Calculated properties

We ran r2SCAN shifted to the HSE06 gap + SOC on Bi₃InTa₄O₁₆ (P1, No. 1) and found that its long-wavelength index of refraction is 2.29, its high-frequency relative permittivity is 5.26, its index of refraction at 589 nm is 2.38, its long-wavelength birefringence is 0.070, its birefringence (λ = 589 nm) is 0.078 and its Abbe number Vd is 21.